## ordered Cd0.5Zn0.5Se in R3m, no. 160, +2% biaxial strain in the (0001) plane
PET-OMAD-S+D3(BJ) (machine-learned potential) results
remark: without LO-TO splitting
highest phonon wavenumber at q = 0 (without LO–TO splitting): 218 cm-1

## HfSn3O8 in Pm, no. 6, +1.6% uniaxial strain along [100], other dimensions held
vdW-DF-cx results
theoretical E_g (direct): 2.184 eV

## In5NP3As in Cc, no. 9, Cc order with 47% unlike pairs
HSE results
remark: doubtful: it includes the strain energy of another functional's geometry
ΔE vs. Cm order: 0.439 meV/atom

## Ge3C in P3m1, no. 156
MACE-MPA-0 (machine-learned potential) results
volume per atom: 17.2 Å3/atom

## Fe6CoPt in P4/mmm, +1% biaxial strain in the (001) plane
EAM (force field) results
volume per atom: 11.6 Å3/atom

## RbAg4In6 in P-6m2, no. 187, at 2 GPa
r²SCAN results
volume strain ε_V: -3.544 %

## ordered Zr0.5Hf0.5O2 in Pmmn, no. 59
HSE06@PBE results
theoretical electronic band gap: 6.23 eV

## TaSbO5 in I4mm
PW91 results
remark: doubtful
reciprocal of the direction-averaged inverse hole effective mass: 1.536 m₀

## NiCuAl2 in P3m1
SCAN results
volume per atom: 13.1 Å3/atom

## ordered YSc1.5In0.5N3 in Cm, no. 8, -1.2% biaxial strain in the (001) plane
GGA-PBE results
m_e*: 0.26 m₀

## Au5CuSn2 in Pmm2, no. 25
GGA-PBEsol results
theoretical density: 14.79 g/cm³
mean nearest-neighbour (NN) spacing: 2.778 angstrom
cell length a: 4.521 angstrom
b-axis length: 5.916 angstrom
length of lattice vector c: 5.399 angstrom
mean distance between the gold site and the 12 closest atoms: 2.951 angstrom

## TiO2-II in Pbcn, no. 60, -0.5% uniaxial strain along [001]
GFN1-xTB (tight binding) results
lowest q = 0 optical phonon frequency ν_opt (minus sign if imaginary): 140.2 cm-1